Simulation summary

r2SCAN+rVV10 run on α-cristobalite SiO2(101) at a hydroxyl coverage of 4.9 nm⁻² (one OH per silanol Si), reaction O-H* + InMe2(dmp) → O-InMe(dmp)* + CH4 (first ligand exchange; dmp = 3-dimethylaminopropyl), 1.63 nm² cell finished: calculated gap of the thin slab with its surface states (before the step) = 6.71 eV, calculated gap of the thin slab with its surface states (at the transition state) = 4.71 eV, calculated gap of the thin slab with its surface states (after the step, with any gaseous product gone) = 5.04 eV